DFT results

PET-OMat-S (machine-learned potential) gives orthorhombic Mg$_3$Rh$_2$Au [Cmmm] a lowest optical phonon at the zone centre (negative if imaginary) of 72.88 cm⁻¹.

r²SCAN predicts that cubic barium aluminum niobate [Fm$\bar{3}$m] (uniaxial [111] strain of +1.2%) has a lattice constant a of 7.996 Å, a density of 6.374 g/cm³, a mean distance to the nearest neighbour of 2.151 Å, a shortest distance from Al to its first shell of neighbours of 1.981 Å, a longest distance from Al to its first shell of neighbours of 1.981 Å and a mean transverse strain of -0.222 %.

HSE predicts that rhombohedral Y$_2$Ir$_3$Zn [R$\bar{3}$m] has a calculated band gap of 0.00 eV.

vdW-DF3-opt1 predicts that orthorhombic Sr$_2$AgSi [Amm2] has a calculated band gap of 0.00 eV.